First-principles data

Compound; Case; Theory; Remark; Work function change on adsorption [eV]; Magnitude of the adsorbate's Hirshfeld spin moment [μB]
GaEt3 adsorbed on bare Ti(0001); coverage 0.84 per nm², intact; r2SCAN+rVV10; "the slab's magnetism is unchecked; the slab's magnetism is probably much exaggerated; at best metastable, as a reacted form is lower in r2SCAN+rVV10"; -0.60; 0.45